DFT results

bare (100) face of TiN vs. amorphous SiO$_2$ with 4.1 OH per nm², initial uptake of bis(1-dimethylamino-2-propoxo)copper with no inhibitor, precursor partial pressure 10 Pa by transition-state theory on r2SCAN+rVV10 (no better than guessing on published processes) (remark: this method missed its lab check on sticking probabilities; first steps on ideal surfaces, not a film's selectivity; one patch of a glass that a learned potential made; the slab has a lower form; this approach missed its lab check on selectivity; uptake on TiN(100) may be too high) → base-10 logarithm of the TiN(100)-to-SiO$_2$ uptake rate ratio at 150 °C 0.0, base-10 logarithm of the TiN(100)-to-SiO$_2$ uptake rate ratio at 250 °C 0.0, base-10 logarithm of the TiN(100)-to-SiO$_2$ uptake rate ratio at 350 °C 0.0